First-principles data

S diffusion along the Σ3 (112)[1-10] symmetric tilt grain boundary in fcc Rh by PBEsol (remark: the same calculation in r2SCAN missed its lab check) => segregation energy from its most stable site in bulk Rh (negative if bound) -1.32 eV